Computed values

| Compound | Case | Method | Remark | log10(k_−1/s⁻¹) for the reverse step at 250 °C | log10 of the reaction probability per impingement at T = 250 °C |
|---|---|---|---|---|---|
| non-crystalline HfO2 with 6.7 surface OH groups per square nanometer | reaction O-H* + Hf(OiPr)4 → O-Hf(OiPr)3* + iPrOH (Hf(OiPr)4 = tetraisopropoxohafnium) at a full inhibitor layer of bis(dimethylamino)dimethylsilane (bound by SiMe2(NMe2)2 + H* → SiC4H12N* + C2H7N; 1.7 per nm²), 1.19 nm² supercell, gas pressure 10 Pa | transition-state theory on optB88-vdW//r2SCAN+rVV10 | not checked against measurements; a surface atom is drawn up, over an unknown barrier; from a constrained structure, not a true saddle; one patch of a glass that a learned potential made; the top may be a constrained point on the way into the layer; with estimated vibrations | 8.9 | -8.4 |